Calculated properties

Task: estimate the r²SCAN result for the (1 1 0) surface plane of B2 cobalt monoaluminide (6.0 Å film) (remark: doubtful: it includes the strain energy of another functional's geometry).
Answer: surface energy per unit area 2.5 J/m2

Q: What does r²SCAN give for the (0 1 0) surface plane of orthorhombic TiIrSi2 (space group Pmc21) (9.3 Å film)?
A: The surface energy per unit area is 1.6 J/m2.

Q: What does revPBE give for the (0 1 0) surface plane of orthorhombic PtPdSi2 (space group Pmc21) (12.2 Å film) (remark: doubtful: it includes the strain energy of another functional's geometry)?
A: The surface energy per unit area is 1.7 J/m2.

Q: What does GGA-PBE give for the (1 1 0) surface plane of cubic columbium carbide (space group F-43m) (5.1 Å film)?
A: The surface energy per unit area is 1.9 J/m2.
As measured, NbC (Fm-3m) has a mean surface energy of 2.35 J/m².

Task: estimate the GGA-PBE result for the (1 0 0) surface plane of tetragonal LiBGeO4 (space group I-4) (9.1 Å film).
Answer: surface energy per unit area 1.4 J/m2

Task: estimate the GGA-PBEsol result for the (1 1 0) surface plane of monoclinic Th3B2C3 (space group P2/m) (13.0 Å film).
Answer: surface energy per unit area 1.2 J/m2

Q: What does DFT-LDA give for the (0 1 0) surface plane of monoclinic ordered Hf0.5Zr0.5In (space group P21/m) (8.2 Å film) (remark: doubtful: it includes the strain energy of another functional's geometry)?
A: The surface energy per unit area is 1.7 J/m2.

Q: What does r²SCAN+D3(BJ) give for the (1 1 0) surface plane of B1 lanthanum monoselenide (17.0 Å film)?
A: The surface energy per unit area is 1.2 J/m2.

Q: What does GGA-PBE give for the (0001) surface plane of trigonal tin(IV) oxide (space group P3221) (8.3 Å film)?
A: The surface energy per unit area is 0.6 J/m2.

Q: What does PBE+D3 give for the (110) surface of beta-LiPb (space group Pm-3m) (7.4 Å film) (remark: doubtful: it includes the strain energy of another functional's geometry)?
A: The surface energy per unit area is 0.6 J/m2.

Task: estimate the GGA-PBE result for the (10-11) surface plane of trigonal Fe2Ni (space group P-3m1) (4.0 Å film) (remark: doubtful: it includes the strain energy of another functional's geometry).
Answer: surface energy per unit area 2.3 J/m2

Task: estimate the EAM (force field) result for the (0001) surface plane of delta-Al3Ni2 (14.7 Å film).
Answer: surface energy per unit area 1.4 J/m2